First-principles data

When Pd6AgZn2 [No. 69] is calculated with r2SCAN meta-GGA, the mean Bader charge on palladium atoms is -0.19 e, the mean Bader charge on silver atoms is 0.06 e and the mean Bader charge on zinc atoms is 0.54 e.